Computed values

Formula; Symmetry; Case; Theory; Remark; Result
Sc4C2F3; P-3m1; -; rVV10; without LO-TO splitting; highest Γ-point phonon frequency 594 1/cm
delafossite PdCoO2; -; Fe_Pd, 1/7 substitution; r2SCAN meta-GGA; -; "cell length a 2.821 Å; length of lattice vector c 17.76 Å"